We ran r2SCAN with semicore states on an O atom (bonded to 1 Ga and 3 Zn at 1.83 to 2.15 Å) in amorphous In-Ga-Zn oxide (In:Ga:Zn = 5:1:6) (defect-free, quenched sample 3) (remark: such values missed their lab check; a learned potential made the glass) and found that its ¹⁷O quadrupole coupling constant (C_Q) is -2.57 MHz. When the reaction PH2(tBu) → PH(tBu)* + H* (PH2(tBu) = (tert-butyl)phosphine) on bare Si(100), with buckled dimers (p(2×2)) (1.18 nm² cell) is calculated with rev-vdW-DF2//r2SCAN+rVV10 (remark: r2SCAN+rVV10 missed its lab check on barriers; a lower path may exist), the ΔE‡ (from the adsorbed state) is 0.49 eV and the apparent activation energy relative to the separated reactants is -1.11 eV.